Computed values

1. Rb₂NiO₂ in I4/mmm, (1 1 0) face: r2SCAN surface energy 0.21 J/m²